First-principles data

[r²SCAN] monoclinic CaCoCrVSe6 (Cm): volume = 22.9 Å³ per atom
[r2SCAN+rVV10] CaBi(AsO4)Cl2 (P-1) (remark: the crystal is unstable): energy to give off O2 = 1.75 eV per molecule
[r²SCAN] orthorhombic LaMoO3 (112) surface (Pnma): ionization potential = 3.40 eV
[r2SCAN+rVV10] monoclinic LaScC2 (Pm): energy of formation = -0.36 eV per atom
[r2SCAN+U+rVV10] trigonal MnFe2O4 (P-3m1): density = 4.81 g/cm³ [observed: MnFe2O4 (spinel, Fd-3m): density 5 g/cm³ (293 K)]
[r²SCAN] CaZrO (R3m): density = 4.62 g/cm³, energy above competing phases = 209 meV/atom, cohesive energy = 5.48 eV/atom, states at Fermi level = 0.37 per eV per atom
[r2SCAN+rVV10] CdSn2Sb2 (I41/amd): density = 5.69 g/cm³, cohesive energy = 2.79 eV/atom, states at Fermi level = 0.117 per eV per atom
[HSE] Tl(NO3)3 (R-3c): energy of formation = -0.26 eV per atom